Simulation summary

- HfO2, polar orthorhombic phase (Pca21), (111) orientation, +3% biaxial strain, uniform P reversal, SA pathway (O across the cation planes) via Pbcm: r2SCAN+rVV10 (remark: this method missed its lab check; real films switch at far lower fields) homogeneous-switching coercive field from the path's steepest slope, forward 17.9 MV/cm, intrinsic coercive field from max. dE/dP along the path, backward switching 17.9 MV/cm
- gas-phase reaction WO2F2 + NH3 → WO2F(NH2) + HF: CCSD(T)//PBE0-D3(BJ) (remark: not checked against measurements) ΔrH(298 K) 29.9 kJ mol⁻¹